Simulation summary

formula & space group & experimental value & theory & result \\
\hline
LuAP (LuAlO$_3$) & Imma & LuAlO3 (Pnma): refractive index 1.94 (single crystal, at 365 nm, Ce-activated) & r²SCAN & optical dielectric constant 3.90; vibrational part of the static dielectric constant 25.2; index of refraction (n) 1.97; birefringence δ 0.060; normal-incidence reflectance below the band gap 0.107; electronic contribution to the polarizability 5.82 Å³ per formula unit \\
double perovskite strontium yttrium tantalate & - & - & HSE06 & optical dielectric constant 3.84; index of refraction (n) 1.96; birefringence δ 0.009; normal-incidence reflectance below the band gap 0.105; electronic contribution to the polarizability 16.3 Å³ per formula unit \\